crystal & space group & system & theory & remark & result \\
\hline
C & Fd-3m & As on C's site next to O on C's site, in its lowest form at each charge & r²SCAN & - & min eig(Pij), elastic dipole tensor, q = +1, EF − E_VBM = 0 (positive for expansion) 8.7 eV; P2 (principal elastic dipole components ordered P1 ≤ P2 ≤ P3, positive = expansive), q = +1, EF = E_VBM 33.8 eV; largest elastic dipole eigenvalue at charge +1, Fermi energy at the valence-band maximum (positive if the lattice expands) 65.1 eV \\
beta-Ga2O3 & C2/m & interstitial F, in the lowest form on its migration path & GGA-PBEsol & not checked against measurements & min eig(Pij), elastic dipole tensor, q = -1, EF − E_VBM = 0 (positive for expansion) 8.1 eV; P2 (principal elastic dipole components ordered P1 ≤ P2 ≤ P3, positive = expansive), q = -1, EF = E_VBM 10.4 eV; largest elastic dipole eigenvalue at charge -1, Fermi energy at the valence-band maximum (positive if the lattice expands) 13.8 eV \\
monoclinic ZrO2 & P21/c & interstitial F next to interstitial H, in its lowest form at each charge & DD-r2SCAN & the supercell may bias an open shell's anisotropy; not checked against measurements & min eig(Pij), elastic dipole tensor, q = +1, EF − E_VBM = 0 (positive for expansion) -1.7 eV; P2 (principal elastic dipole components ordered P1 ≤ P2 ≤ P3, positive = expansive), q = +1, EF = E_VBM 2.9 eV; largest elastic dipole eigenvalue at charge +1, Fermi energy at the valence-band maximum (positive if the lattice expands) 8.6 eV \\
sinoite (disilicon dinitride oxide) & - & Co_{Si} center, in its lowest form at each charge & DD-r2SCAN & the supercell may bias an open shell's anisotropy; not checked against measurements & min eig(Pij), elastic dipole tensor, q = -2, EF − E_VBM = 0 (positive for expansion) 9.5 eV; P2 (principal elastic dipole components ordered P1 ≤ P2 ≤ P3, positive = expansive), q = -2, EF = E_VBM 14.3 eV; largest elastic dipole eigenvalue at charge -2, Fermi energy at the valence-band maximum (positive if the lattice expands) 19.6 eV \\
wurtzite AlN & P63mc & Sc on Al's site next to a vacancy of Al, in the lowest form on its migration path & GGA-PBEsol & a rival form or path lies close; not checked against measurements & min eig(Pij), elastic dipole tensor, q = -3, EF − E_VBM = 0 (positive for expansion) -16.2 eV; P2 (principal elastic dipole components ordered P1 ≤ P2 ≤ P3, positive = expansive), q = -3, EF = E_VBM 30.5 eV; largest elastic dipole eigenvalue at charge -3, Fermi energy at the valence-band maximum (positive if the lattice expands) 33.0 eV \\
4H-silicon carbide & No. 186 & (C_{Si}–H_{i}) defect complex, in its lowest form at each charge & DD-r2SCAN & not checked against measurements & min eig(Pij), elastic dipole tensor, q = -1, EF − E_VBM = 0 (positive for expansion) -8.7 eV; P2 (principal elastic dipole components ordered P1 ≤ P2 ≤ P3, positive = expansive), q = -1, EF = E_VBM -8.4 eV; largest elastic dipole eigenvalue at charge -1, Fermi energy at the valence-band maximum (positive if the lattice expands) 13.0 eV \\
wurtzite GaN & - & Tc on Ga's site, in its lowest form at each charge & DD-r2SCAN & not checked against measurements & min eig(Pij), elastic dipole tensor, q = +1, EF − E_VBM = 0 (positive for expansion) 0.6 eV; P2 (principal elastic dipole components ordered P1 ≤ P2 ≤ P3, positive = expansive), q = +1, EF = E_VBM 5.9 eV; largest elastic dipole eigenvalue at charge +1, Fermi energy at the valence-band maximum (positive if the lattice expands) 7.4 eV \\
monoclinic hafnia & - & Al_{i} center, in the lowest form on its migration path & GGA-PBEsol & not checked against measurements & min eig(Pij), elastic dipole tensor, q = +3, EF − E_VBM = 0 (positive for expansion) -3.5 eV; P2 (principal elastic dipole components ordered P1 ≤ P2 ≤ P3, positive = expansive), q = +3, EF = E_VBM 7.7 eV; largest elastic dipole eigenvalue at charge +3, Fermi energy at the valence-band maximum (positive if the lattice expands) 19.0 eV \\
diamond cubic Si & Fd-3m & Au on Si's site, in its lowest form at each charge & HSE & the spin is unsure & minimum principal component of the elastic dipole tensor for q = 0 (positive = expansive) -5.4 eV; second-largest principal component of the elastic dipole tensor for charge state 0 (positive if the defect expands the lattice) 0.8 eV; maximum eigenvalue of the elastic dipole tensor Pij for q = 0 (positive = expansive) 9.2 eV \\
C54 titanium disilicide & - & Sn_{Si} center & r²SCAN & not checked against measurements & P_min, lowest principal value of the elastic dipole tensor Pij (P > 0 for expansion) 8.6 eV; intermediate principal elastic dipole component (sign convention: positive = expansive) 10.3 eV; highest principal component of the elastic dipole tensor, P_max (positive for expansion of the host) 10.7 eV \\
hexagonal La2O3 & P-3m1 & Mg on La's site next to a vacancy of La, in the lowest form on its migration path & GGA-PBEsol & the pair may not be bound; a rival form or path lies close; not checked against measurements & min eig(Pij), elastic dipole tensor, q = -4, EF − E_VBM = 0 (positive for expansion) -0.8 eV; P2 (principal elastic dipole components ordered P1 ≤ P2 ≤ P3, positive = expansive), q = -4, EF = E_VBM 2.4 eV; largest elastic dipole eigenvalue at charge -4, Fermi energy at the valence-band maximum (positive if the lattice expands) 4.9 eV \\
WC-type tantalum nitride & - & In_{Ta} center & RPBE & not checked against measurements & P_min, lowest principal value of the elastic dipole tensor Pij (P > 0 for expansion) 8.9 eV; intermediate principal elastic dipole component (sign convention: positive = expansive) 8.9 eV; highest principal component of the elastic dipole tensor, P_max (positive for expansion of the host) 13.2 eV \\
B4 zinc oxide & - & Be_{i} center, in the lowest form on its migration path & GGA-PBEsol & not checked against measurements & min eig(Pij), elastic dipole tensor, q = +2, EF − E_VBM = 0 (positive for expansion) 11.1 eV; P2 (principal elastic dipole components ordered P1 ≤ P2 ≤ P3, positive = expansive), q = +2, EF = E_VBM 11.1 eV; largest elastic dipole eigenvalue at charge +2, Fermi energy at the valence-band maximum (positive if the lattice expands) 13.4 eV \\
bixbyite In2O3 & Ia-3 & interstitial N, in the lowest form on its migration path & HSE & a rival form or path lies close; not checked against measurements & min eig(Pij), elastic dipole tensor, q = +3, EF − E_VBM = 0 (positive for expansion) 16.3 eV; P2 (principal elastic dipole components ordered P1 ≤ P2 ≤ P3, positive = expansive), q = +3, EF = E_VBM 19.4 eV; largest elastic dipole eigenvalue at charge +3, Fermi energy at the valence-band maximum (positive if the lattice expands) 21.4 eV \\
boron nitride & No. 216 & Ru_{i} center, in the lowest form on its migration path & HSE & a rival form or path lies close; not checked against measurements & min eig(Pij), elastic dipole tensor, q = +1, EF − E_VBM = 0 (positive for expansion) 32.7 eV; P2 (principal elastic dipole components ordered P1 ≤ P2 ≤ P3, positive = expansive), q = +1, EF = E_VBM 59.6 eV; largest elastic dipole eigenvalue at charge +1, Fermi energy at the valence-band maximum (positive if the lattice expands) 82.3 eV \\
MgO & Fm-3m & interstitial In, in the lowest form on its migration path & GGA-PBEsol & a rival form or path lies close; not checked against measurements & min eig(Pij), elastic dipole tensor, q = +1, EF − E_VBM = 0 (positive for expansion) 35.6 eV; P2 (principal elastic dipole components ordered P1 ≤ P2 ≤ P3, positive = expansive), q = +1, EF = E_VBM 35.6 eV; largest elastic dipole eigenvalue at charge +1, Fermi energy at the valence-band maximum (positive if the lattice expands) 42.8 eV \\